Calculated properties

Crystal; Space group; Method; ν of the strongest IR band [cm⁻¹]; Absolute infrared intensity of the most intense band [km/mol]; Combined IR intensity of all vibrational modes [km/mol]; ω_LO,max [cm⁻¹]
tetragonal CdBeO2; #122; r2SCAN; 700; 1420; 2939; 857
tetragonal Ag2WS4; #111; r2SCAN+rVV10 and r2SCAN; 421; 396; 554; 433
hexagonal KSr(CO3)F; #187; r2SCAN; 1441; 2346; 3287; 1519
TaMnFeGe; F-43m; r2SCAN; 235; 4831; 5417; 348